| Formula | Symmetry | Method | Formation energy from the elements [eV per atom] | expt. |
|---|---|---|---|---|
| SnWO4 | I41md | r²SCAN+U | -1.98 | SnWO4 (phase not stated): formation enthalpy = -1163 kJ/mol (298 K) |
| Y2CuO4 | I4/mmm | r²SCAN+rVV10 | -2.84 | - |
| Na3Ta6W8H15 | I4/mmm | DFT-r2SCAN | -0.12 | - |
| Ta2Re3O15 | R-3m | DFT-PBE | -2.02 | - |